Calculated properties

antiparallel-stacked HfS2 bilayer in the AbC AcB configuration, P = 2 GPa along the layer normal, ABC notation starting at the bottom, uppercase for anion sites by r²SCAN+rVV10 (remark: not checked against measurements) -> valence band maximum relative to the vacuum above (at Γ) -6.674 eV, share of the valence band maximum on layer 1 from the bottom 62 %, share of the valence band maximum on layer 2 from the bottom 38 %, conduction band minimum relative to the vacuum above (at M) -5.113 eV, share of the conduction band minimum on layer 1 from the bottom 32 %, share of the conduction band minimum on layer 2 from the bottom 68 %
isolated neutral Mn–Ru atom pair, lowest state found, impact parameter b = 0, vs. Ecm by scalar-relativistic PBE0 (remark: not checked against measurements) -> distance of closest approach (at 1000 eV) 0.597 Å, distance of closest approach (at 3000 eV) 0.4171 Å